Calculated properties

With r²SCAN, we obtain for ordered Sn₀.₄Ge₀.₂Si₀.₄ [R-3m] (-1.6% (0001) biaxial strain) an a of 4.115 angstrom, a lattice constant c of 52.32 angstrom, a density of 4.755 g cm⁻³, a mean nearest-neighbor separation of 2.485 angstrom, a minimum first-shell distance around Sn of 2.576 angstrom and a distance from Sn to its farthest first-shell neighbor of 2.826 angstrom.
With r2SCAN+SOC, we obtain for NbW₃CN₃ [Amm2] a DOS within ~0.2 eV of EF of 0.352 states/eV per atom.
With HISS+SOC, we obtain for Na₃LuBr₆ [R3] a theoretical minimum direct energy gap of 6.100 eV.
Calculations on Bi₅SbWO₁₂ [P1] with r²SCAN yield a static relative permittivity of 41.